Ta₂RuN₃ (space group P3, trigonal) was studied in r²SCAN, where its formation energy equals -0.72 eV/atom. Within PBE0@PBE, Cd5ZnS6 (space group R3) (-3% biaxial strain in the (0001) plane, other dimensions held) is found to have a computed smallest direct gap of 3.058 eV.